wurtzite GaN in P63mc, no. 186, calcium–sulfur defect pair (CaGa–SN), charge +1, spin 1/2, about Cs symmetry, nucleus: Ga with 4 N at 1.93 to 1.95 Å, 3.34 Å from the atom with the most spin
functional: r2SCAN on HSE06 geometries
remark: the isotropic part lacks core polarization; in a test radical the isotropic part was over 25% off the all-electron value
isotropic ⁶⁹Ga hyperfine coupling a: -14.2 MHz
axial ⁶⁹Ga hyperfine coupling b (A∥ = a + 2b): 0.56 MHz